| crystal | symmetry | method | shear modulus [GPa] | Young's modulus [GPa] | Poisson ratio | density [g/cm³] | hydrostatic bulk modulus [GPa] | universal anisotropy index |
|---|---|---|---|---|---|---|---|---|
| Pd4Au3Sn | I4/mmm | r2SCAN meta-GGA | 37.5 | 104 | 0.39 | 14.3 | 162 | 2.5 |
| monoclinic ZrTi₂Pd₄P₄ | Pm | r2SCAN meta-GGA | 67.4 | 176 | 0.31 | 7.03 | 152 | 0.26 |